DFT results

## BiSb3Se4Te2 [R3m, rhombohedral]
MVS results
hole effective mass (harmonic mean over directions): 0.351 m₀

## CsIn4Br5 [I4/m, tetragonal]
LAK results
hole effective mass (harmonic mean over directions): 0.689 m₀